compound  space group  theory  remark  net magnetic moment μ [Bohr magnetons per atom]  expt.
inverse spinel copper ferrite  Imma  r2SCAN  -  1.57  CuFe2O4 (spinel, Fd-3m): saturation moment per atom 0.186 μB (0 K)
alpha-calcium pentafluoroaluminate  C2/c  HSE06  -  0.00  -
orthorhombic KTiNbO5  Pnma  r2SCAN  -  0.00  -
NaTlTeSe2  Cmc21  r²SCAN+rVV10  -  0.00  -
monoclinic Ta2VS6  Cm  r²SCAN+rVV10  -  0.00  -
triclinic MnFeCl6  P1  r²SCAN+U+rVV10  the magnetic order is undecided  0.00  -
trigonal Ba3SrTa2O9  P-3m1  r2SCAN  -  0.00  -
orthorhombic ScZrGe2  Pmc2_1  r2SCAN  -  0.00  -
tetragonal Ba2BiCoO6  I4/mmm  PBE+U  -  0.00  -
K2HfCl6  P-31m  HSEsol  -  0.00  -
hexagonal AgNbSe2  P6_3/mmc  r²SCAN+D4  -  0.00  -
rhombohedral CoAl(BO3)2  R-3  r2SCAN  -  0.00  -
rhombohedral BSF  R3m  rev-vdW-DF2  -  0.00  -
monoclinic NbS2Cl2  C2/m  r²SCAN+D4  -  0.00  -
hexagonal Sc2Ta3N5  P-6m2  r2SCAN  -  0.00  -
PbSO3  P21/m  r²SCAN+rVV10  -  0.00  -
monoclinic K2H2F3(HF2)  C2  r2SCAN  -  0.00  -
tetragonal Cs3Ca2Br4Cl3  I4/mmm  r²SCAN0  -  0.00  -
orthorhombic Al(OH)F2·H2O  Cmc2_1  r²SCAN+rVV10  -  0.00  -
K2PdSb2  Cmcm  r²SCAN+rVV10  -  0.00  -
cubic Zn2CrO4  Fd-3m  r²SCAN+U  -  0.00  -
orthorhombic lithium manganese oxide  Pmn2_1  r²SCAN+U  -  1.00  -
hexagonal boron nitride  P6_3/mmc  r²SCAN+rVV10  -  0.00  -
orthorhombic Sr2Sn  Pnma  r2SCAN  -  0.00  -
perovskite GdVO3  -  r²SCAN+U  -  1.00  -
LiAgB2O4  P-1  r²SCAN+rVV10  -  0.00  -
A15 Nb3Ir  -  PBE  -  0.00  -
rhombohedral NiCo2TeO6  R3  r²SCAN+U  -  0.00  -
CoScTe  Pnma  r2SCAN  -  0.00  -
rhombohedral AcCuO2  R-3m  r²SCAN+rVV10  -  0.00  -
rhombohedral Mn2Cr4Te7S  R3m  r2SCAN  -  1.57  -
cubic Cs2FeInF6  Fm-3m  r²SCAN+U  -  0.00  -